transition-state theory on RPBE run on adsorbed Cu monomer on N-modified Ru(0001) (¼ ML N) (remark: not checked against measurements; the added element's arrangement is assumed; the prefactor is assumed, and may be tenfold off) finished: Γ_hop per path in the easiest direction at 25 °C = 1.2e+09 s⁻¹, Γ_hop per path in the easiest direction at 100 °C = 8.3e+09 s⁻¹, Γ_hop per path in the easiest direction at 250 °C = 8.3e+10 s⁻¹, Γ_hop per path in the easiest direction at 400 °C = 3.2e+11 s⁻¹
transition-state theory on PBEsol with r2SCAN+rVV10's prefactor run on one Ti atom adsorbed on the Cu(110) slab with an applied equibiaxial tensile strain of 1.5% (remark: not checked against measurements; the adatom is metastable, as it's lower once it enters or rearranges the surface; only a scale, as the barrier is under 3 kT) finished: Γ_hop per path in the easiest direction at 250 °C = 1.5e+11 s⁻¹, Γ_hop per path in the easiest direction at 400 °C = 2.9e+11 s⁻¹
transition-state theory on PBEsol run on single Ag adatom on the Rh(111) surface (remark: the same calculation in r2SCAN+rVV10 missed its lab check on barriers; only a scale, as the barrier is under 3 kT) finished: Γ_hop per path in the easiest direction at 100 °C = 7.4e+10 s⁻¹, Γ_hop per path in the easiest direction at 250 °C = 1.7e+11 s⁻¹, Γ_hop per path in the easiest direction at 400 °C = 2.6e+11 s⁻¹